Calculated properties

crystal  space group  case  theory  remark  E$_{vac}$ − E$_{CBM}$ [eV]  observed
SrPb2Te3  P-3m1  (11-20) surface, 4.6 Å film  HLE16  -  3.35  -
UPO$_4$Cl(001) surface  Cmcm  7.0 Å thick film  HSE06  -  3.51  -
ordered GaP$_{0.2}$As$_{0.8}$(100) surface  I$\bar{4}$m2  6.0 Å thick film  WC  -  4.78  -
In$_5$N$_2$PAs$_2$(11$\bar{2}$0) surface  R3m  5.9 Å thick film  r2SCAN  -  4.49  -
CuC$_3$NH$_4$I  P$\bar{1}$  isolated sheet, 2-layer slab  SOGGA  -  3.36  -
GaAl$_2$P$_2$Sb(010) surface  Cm  8.0 Å thick film  r2SCAN+SOC  -  4.12  -
In$_2$O$_3$(001) surface  C2/m  19.8 Å thick film  HSE06@PBE  -  5.48  In2O3 (Ia-3): electron affinity = 4.5 eV
RbSnCl$_3$(010) surface  Amm2  11.4 Å thick film  PBEsol+D3  doubtful: the cells may differ in a second way, such as a distortion that only some of them made, so their differences needn't come from the stated change  3.15  -
MgSO$_4$(100) surface  I$\bar{4}$  5.2 Å thick film  r2SCAN+D3(BJ)  -  2.21  -
SrSn2Se3  P-3m1  (10-10) surface, 14.8 Å film  HSE06  -  3.91  -
BaMo$_2$F$_8$(010) surface  Immm  4.2 Å thick film  r2SCAN  not the ground state  3.32  -
SnZnGe$_2$O$_6$(010) surface  C2/c  10.2 Å thick film  PBEsol  -  4.18  -
CdHg$_2$Se$_2$Te(110) surface  Cmc2$_1$  19.8 Å thick film  r2SCAN  -  4.80  -
CsSnBi(10$\bar{1}$0) surface  P6$_3$mc  4.0 Å thick film  PBEsol  -  3.60  -
Fr2ScAgCl6  Fm-3m  (110) surface, 11.0 Å film  PBEsol  -  3.49  -
KBiSSe(11$\bar{2}$0) surface  R3m  6.2 Å thick film  rMS-RPBEl  -  3.01  -
Ga2NP  Pmc21  (110) surface, 6.1 Å film  r2SCAN+D3(BJ)-ATM  -  3.56  -
Zr2N2S  P-3m1  (11-20) surface, 3.6 Å film  TPSS  -  3.69  -
SnTeS$_4$  C2/m  isolated sheet, 5-layer slab  HSE12  doubtful: the cell may not be fully relaxed  4.83  -
ordered Hg$_{0.5}$Zn$_{0.5}$O(110) surface  I$\bar{4}$2d  8.8 Å thick film  LDA  -  5.26  -
HgZnS2  Pmn21  (100) surface, 9.8 Å film  MS1  -  4.33  -
ordered BiSbS$_{1.5}$Te$_{1.5}$  -  isolated sheet  HSE06  -  4.86  -
InAl$_2$BAs$_4$(11$\bar{2}$0) surface  R3m  9.8 Å thick film  LDA  -  4.35  -
LaTlSSe(11$\bar{2}$0) surface  R3m  10.7 Å thick film  r2SCAN  -  2.53  -